First-principles data

## strontium palladium gold antimonide (Sr<sub>2</sub>Pd<sub>4</sub>AuSb<sub>3</sub>) [P-4m2, no. 115]
r2SCAN meta-GGA results
electrons per atom (filled shells, Sb 5p): 3.8
band centre from the Fermi level (filled shells, Sb 5p): -3.22 eV

## Rb2PdI3F [Amm2, orthorhombic]
r2SCAN+rVV10 shifted to the HSE06 gap results
refractive index at long wavelengths: 2.03
electronic permittivity: 4.14
refractive index at 589 nm: 2.24
birefringence at long wavelengths: 0.492
birefringence at 589 nm: 0.806
onset of direct absorption at 1 per μm: 2.47 eV

## cesium potassium iridium oxide (Cs<sub>2</sub>K<sub>2</sub>IrO<sub>4</sub>) [C2/m, no. 12]
r2SCAN meta-GGA results
electrons per atom (filled shells, Cs 5p): 5.9
band centre from the valence band top (filled shells, Cs 5p): -8.89 eV
electrons per atom (filled shells, K 3p): 5.9
band centre from the valence band top (filled shells, K 3p): -14.18 eV
electrons per atom (filled shells, Ir 5d): 6.7
band centre from the valence band top (filled shells, Ir 5d): -3.77 eV

## scandium carbide (Sc<sub>4</sub>C) [P-3m1, no. 164]
r2SCAN meta-GGA results
reflectance (450 nm): 42 %
reflectance (550 nm): 46 %
reflectance (633 nm): 43 %
reflectance (650 nm): 43 %

## ScZrP [P-62m]
r2SCAN meta-GGA results
field gradient Vzz (Sc): 0.43 ×10²¹ V/m²
field gradient's asymmetry (Sc): 0.35
quadrupole coupling size (Sc): 2.29 MHz
highest NQR line (Sc): 0.485 MHz
field gradient Vzz (Zr): -1.86 ×10²¹ V/m²
field gradient's asymmetry (Zr): 0.48

## Tl<sub>3</sub>LaSb<sub>2</sub>Se<sub>6</sub> [C2/m, no. 12]
r2SCAN+rVV10 results
mean Bader basin volume (Tl): 30.8 Å³
mean Bader basin volume (La): 22.3 Å³
mean Bader basin volume (Sb): 22.6 Å³
mean Bader basin volume (Se): 32.1 Å³

## nickel telluride (Ni<sub>8</sub>Te) [I4/mmm, no. 139]
r2SCAN with spin–orbit coupling results
magnetic anisotropy constant: -0.71 MJ/m³
magnetic anisotropy energy: -0.057 meV per magnetic atom
spin magnetisation: 0.43 T

## intermetallic Pd<sub>5</sub>Cu<sub>4</sub>Au<sub>4</sub> [I4/m, no. 87]
r2SCAN meta-GGA results
absorption of a small sphere in water (400 to 700 nm): 20 μm²/μm³
absorption of a small sphere in water (700 to 1350 nm): 4.5 μm²/μm³

## ScCd7 [Cmcm]
r2SCAN meta-GGA results
states at the Fermi level per eV per atom of its element (Sc 3d): 1.47
states at the Fermi level per eV per atom of its element (Cd 4d): 0.006

## CaEuI4 [P2/m]
r2SCAN+rVV10 results
mean Bader charge (Ca): 1.52 e
mean Bader charge (Eu): 1.46 e
mean Bader charge (I): -0.75 e

## Re<sub>2</sub>SCl<sub>12</sub> [P2<sub>1</sub>/m, no. 11]
r2SCAN+rVV10 results
hole mass (along b): 28 m_e
hole mass (along a): 46 m_e

## MoSeCl<sub>3</sub> [C2/c, no. 15]
r2SCAN+U+rVV10 results
mean Bader basin volume (Mo): 13.0 Å³
mean Bader basin volume (Se): 26.4 Å³
mean Bader basin volume (Cl): 28.0 Å³

## intermetallic TiPd<sub>8</sub>Cu<sub>2</sub> [C2/m, no. 12]
r2SCAN meta-GGA results
bulk modulus: 182 GPa

## radium manganese arsenide (RaMn<sub>2</sub>As<sub>2</sub>) [I4/mmm, no. 139]
r2SCAN+rVV10 results
field gradient Vzz (Ra): -11.2 ×10²¹ V/m²
field gradient's asymmetry (Ra): 0.00
field gradient Vzz (Mn): 2.24 ×10²¹ V/m²
field gradient's asymmetry (Mn): 0.00
quadrupole coupling size (Mn): 17.9 MHz
highest NQR line (Mn): 5.36 MHz

## intermetallic FeRhIr<sub>4</sub> [Pmmm, no. 47]
r2SCAN meta-GGA results
sizes of spin moments (with spin-orbit coupling, Fe): 3.03 μB
net spin moment (with spin-orbit coupling): 2.59 μB per formula unit

## KTl3(SeO3)2 [C2/m]
r2SCAN meta-GGA results
energy above hull: 12 meV/atom
cohesive energy: 3.51 eV/atom
density: 6.33 g/cm³
formation energy with spin-orbit coupling: -1.033 eV/atom